Compound  Functional  Ta-Cl distance (new bond, first product) [Å]  Mayer bond order (MBO) of the newly formed Ta–Cl bond in the first product  Ta Hirshfeld charge (first product) [e]  r(Ti–I) for the bond formed in the second product [Å]  MBO(Ti–I) for the new bond in the second product  Hirshfeld partial charge q(Ti) in the second product [e]
the gas-phase ligand exchange TaI5 + TiCl4 → TaClI4 + TiCl3I  ωB97X-D3(BJ)  2.31  1.17  0.38  2.50  1.30  0.36